DFT results

Formula, Case, Functional, Remark, Ground-state Hf partial charge from intrinsic atomic orbitals [e]
orthorhombic Hf0.5Zr0.5O2(100) film on an amorphous Al2O3 substrate, Hf atom (bonded to 6 O at 2.07 to 2.32 Å; 2.1 Å from the defect's centre; 1.1 Å into the orthorhombic Hf0.5Zr0.5O2 from the interface) at an O vacancy (charge 0; at the interface) in a stack, HSE06, one small model of the interface; the alloy is an ordered stand-in, 1.35
HfO2 on Si(001), Hf atom (bonded to 6 O at 1.98 to 2.21 Å; 2.1 Å from the defect's centre; 6.8 Å into the amorphous HfO2 from the interface) at an O vacancy (charge +2; 6.6 Å into the amorphous HfO2 from the interface) in a stack, HSE06, one small model of the interface, 1.56